First-principles data

r2SCAN meta-GGA gives Nb2O12SSi2 (Cc, #9) an avg. Bader vol. (Nb) of 9.0 Å^3, an avg. Bader vol. (Si) of 2.8 Å^3, an avg. Bader vol. (S) of 3.4 Å^3 and an avg. Bader vol. (O) of 16.8 Å^3.
r²SCAN+U predicts that Cs2CeCu3F12 (R-3m) has an avg. Bader vol. (Cs) of 37.8 Å^3, an avg. Bader vol. (Ce) of 15.8 Å^3, an avg. Bader vol. (Cu) of 9.0 Å^3 and an avg. Bader vol. (F) of 15.5 Å^3.
r2SCAN meta-GGA predicts that ScCo4Al (F-43m) has an avg. Bader vol. (Sc) of 10.0 Å^3, an avg. Bader vol. (Co) of 14.1 Å^3 and an avg. Bader vol. (Al) of 11.0 Å^3.
r2SCAN meta-GGA predicts that TaTi2Zn (P4/mmm, #123) has an avg. Bader vol. (Ti) of 12.5 Å^3, an avg. Bader vol. (Ta) of 22.7 Å^3 and an avg. Bader vol. (Zn) of 18.9 Å^3.